Task: estimate the PBEsol result for Cr1 Fe1 (space group Pm-3m, cubic) (remark: doubtful: it includes the strain energy of another functional's geometry).
Answer: energy of mixing from Cr and Fe in the Im-3m structure 172.8 meV/atom